Computed values

BaZrWN4 (P21/m, monoclinic), neutral zirconium vacancy, 28 atoms/cell by MS-PBEl → computed energy gap between occupied and unoccupied states 0.341 eV
β-lithium iron phosphate, substitutional copper on the iron site, 1/4 substitution by r2SCAN+rVV10 → computed widest band gap in the vicinity of the Fermi level 0.432 eV, computed energy gap between occupied and unoccupied states 0.000 eV
chalcopyrite silver indium telluride, substitutional molybdenum on the silver site, dopant: Mo, 25% by PBEsol+DMFT → maximum long-time d-shell magnetic moment in the paramagnetic phase 0.852 μB, maximum equal-time d-shell moment 1.968 μB
Mn3Co4Ga (I4/mmm, tetragonal), (1 0 0) slab, d_slab = 7.9 Å by HSEsol → total magnetic moment per atom 2.25 μB per atom